DFT results

With r2SCAN+rVV10, we obtain for Sn2Sb2Te4S (space group P-3m1) a shear modulus μ of 23 GPa and a tensile modulus of 57 GPa.